Computed values

- eta-Ti3N2 (R-3m), partner: GaN(10-10): r²SCAN+rVV10 with HSE06's edges n-type Schottky barrier height on GaN(10−10) (r2SCAN+rVV10 with HSE06 band edges) 0.94 eV, hole Schottky barrier in contact with GaN(10−10) from r2SCAN+rVV10 using HSE06 band edges 2.31 eV